Calculated properties

antimony(III) telluride in R-3m, no. 166 by PBE+D3(BJ) => theoretical density 6.614 g/cc, mean distance to the closest neighbouring atom 3.035 Å, lattice parameter a 4.274 Å, c-axis lattice parameter 29.81 Å, Sb-site bond length averaged over the 6 nearest neighbours 3.078 Å; vs experiment: density = 6.29 g/cm³ (solid at its melting point), a = 4.264, c = 30.424 Å
ScBN2 in Aem2, no. 39 by r²SCAN+rVV10 => theoretical density 3.573 g/cc, mean distance to the closest neighbouring atom 1.601 Å, lattice parameter a 6.635 Å, b-axis length 5.028 Å, c-axis lattice parameter 4.669 Å, Sc-site bond length averaged over the 3 nearest neighbours 2.136 Å
CaHfS3 in P3m1 by DFT (PBEsol) => theoretical density 4.894 g/cc, mean distance to the closest neighbouring atom 2.596 Å, lattice parameter a 4.309 Å, c-axis lattice parameter 6.640 Å, Ca-site bond length averaged over the 8 nearest neighbours 2.975 Å
Hf2W2Se7Te in P3m1, no. 156 by PBE+D3(BJ) => theoretical density 8.669 g/cc, mean distance to the closest neighbouring atom 2.622 Å, lattice parameter a 3.481 Å, c-axis lattice parameter 25.64 Å, Hf-site bond length averaged over the 6 nearest neighbours 2.646 Å
Sr2ZrGeO6 in Fm-3m, at 5 GPa by DFT (PBEsol) => theoretical density 5.987 g/cc, mean distance to the closest neighbouring atom 2.074 Å
Ni3Pd5 in Cmm2, no. 35 by DFT (PBE) => theoretical density 10.62 g/cc, mean distance to the closest neighbouring atom 2.618 Å, lattice parameter a 5.430 Å, b-axis length 7.497 Å, c-axis lattice parameter 5.443 Å, Pd-site bond length averaged over the 12 nearest neighbours 2.708 Å
hexagonal antiperovskite SbBa3N in P6_3/mmc, no. 194 by DFT (r2SCAN) => theoretical density 5.468 g/cc, mean distance to the closest neighbouring atom 2.901 Å, lattice parameter a 7.588 Å, c-axis lattice parameter 6.673 Å, Sb-site bond length averaged over the 12 nearest neighbours 3.920 Å; vs experiment: a = 7.534, c = 6.643 Å (2H, BaNiO3 type)
Ru5Ni3Ag2 in Cmmm by DFT (PBE) => theoretical density 10.88 g/cc, mean distance to the closest neighbouring atom 2.576 Å, lattice parameter a 3.714 Å, b-axis length 18.52 Å, c-axis lattice parameter 3.980 Å, Ni-site bond length averaged over the 12 nearest neighbours 2.675 Å
Nb2S5 in I4/mmm, no. 139 by DFT (r2SCAN) => theoretical density 2.398 g/cc, mean distance to the closest neighbouring atom 2.327 Å, lattice parameter a 6.479 Å, c-axis lattice parameter 11.42 Å, S-site bond length averaged over the 2 nearest neighbours 2.345 Å
α-aluminum oxide by DFT (PBE) => theoretical density 3.865 g/cc, mean distance to the closest neighbouring atom 1.874 Å, lattice parameter a 4.809 Å, c-axis lattice parameter 13.12 Å, Al-site bond length averaged over the 6 nearest neighbours 1.933 Å; vs experiment: density = 3.98 g/cm³ (ceramic, sintered), a = 4.765, c = 12.982 Å (sapphire, 293 K)
GeSi7C8 in R3m, no. 160 by DFT (PBE) => theoretical density 3.542 g/cc, mean distance to the closest neighbouring atom 1.901 Å, lattice parameter a 3.115 Å, c-axis lattice parameter 61.14 Å, Ge-site bond length averaged over the 4 nearest neighbours 1.952 Å
TiHfSi4 in Amm2, no. 38 by DFT (PBEsol) => theoretical density 6.283 g/cc, mean distance to the closest neighbouring atom 2.521 Å, lattice parameter a 3.599 Å, b-axis length 3.583 Å, Hf-site bond length averaged over the 10 nearest neighbours 2.756 Å